* N₂O adsorbed on hydroxylated m-ZrO₂(-111), 4.5 bridging OH nm⁻², not dissociated, surface concentration 0.75E14 cm-2: r²SCAN+rVV10 length of the shortest adsorbate-to-surface O-Zr bond 2.60 Å, largest adsorption-induced change in N-O bond length 0.010 Å, maximum change in N–N bond length upon adsorption -0.007 Å
* O adatom on clean ZrN(100), coverage of 0.73 nm⁻²: rev-vdW-DF2 (remark: a bond of the surface opens) length of the shortest adsorbate-to-surface O-Zr bond 1.79 Å